| compound | system | theory | remark | result |
|---|---|---|---|---|
| alpha-quartz silica | Sn_Si–v_O, charge +2 | DFT (r2SCAN) | - | net Bader charge of one oxygen atom located 2.4 Å from the centre of the defect -1.36 e; net Bader charge of one oxygen atom located 2.7 Å from the centre of the defect -1.60 e; partial charge q from Bader analysis of one O atom 2.9 Å away from the defect center, the lower in signed value of 2 types there -1.60 e; partial charge q from Bader analysis of one O atom 2.9 Å away from the defect center, the higher in signed value of 2 types there -1.41 e; net Bader charge of one silicon atom located 2.9 Å from the centre of the defect 3.21 e; net Bader charge of one oxygen atom located 3.0 Å from the centre of the defect -1.61 e |
| bare amorphous InGaZnO4 | surface O atom (bonded to Ga, and to Zr of the adsorbate; 0.3 Å above the adsorbate-free surface's top heavy atom) beside reacted ZrCp(NMe2)3 (split into C9H17N2Zr (on O and Zn) and C2H6N (on Ga)), coverage 0.86 per nm² | r²SCAN on r²SCAN+rVV10 geometries | one small patch, and a learned potential made the glass; other products may be lower | Q_Bader of O (ground state) -1.24 e; QTAIM charge of O in the presence of the core hole, including the hole's charge -0.76 e |
| OH-terminated amorphous Al2O3 (7.2 OH nm⁻²) | surface O atom (bonded to Al, and to Mo of the adsorbate; 2.1 Å below the adsorbate-free surface's top heavy atom) beside intact adsorbed MoF6, coverage 0.90 per nm² | r²SCAN on r²SCAN+rVV10 geometries | one small patch, and a learned potential made the glass; the surface is metastable, as it has a lower form; includes a rearrangement of the slab; at best metastable, as a reacted form is lower; a bond of the surface opens | Q_Bader of O (ground state) -1.18 e; QTAIM charge of O in the presence of the core hole, including the hole's charge -0.76 e |
| clean m-HfO2(001) | O atom (bonded to H and C, and to Hf of the surface; donating an H bond to O) of intact adsorbed acetic acid, coverage 0.95 per nm² | r²SCAN on r²SCAN+rVV10 geometries | the surface is metastable, as it has a lower form; at best metastable, as a reacted form is lower; a bond of the surface opens | Q_Bader of O (ground state) -1.22 e; QTAIM charge of O in the presence of the core hole, including the hole's charge -0.94 e; increase in the adsorbate's Bader electron population with the core hole (an overestimate of the charge transfer) 0.28 |
| clean Ru(0001) surface | O atom (bonded to 3 Ru of the surface) of the adsorbed product of the step MoO2Cl2 → MoOCl2* + O*, coverage 0.99 per nm² | r²SCAN on r²SCAN+rVV10 geometries | the product may have lower forms | Q_Bader of O (ground state) -0.85 e; QTAIM charge of O in the presence of the core hole, including the hole's charge -0.64 e; increase in the adsorbate's Bader electron population with the core hole (an overestimate of the charge transfer) 0.81 |
| clean m-ZrO2(-111) | surface O atom (bonded to 3 Zr, and to Hf of the adsorbate; 0.4 Å below the adsorbate-free surface's top heavy atom) beside intact adsorbed Hf(NMe2)4, coverage 0.75 per nm² | r²SCAN on r²SCAN+rVV10 geometries | - | Q_Bader of O (ground state) -1.38 e; QTAIM charge of O in the presence of the core hole, including the hole's charge -0.85 e |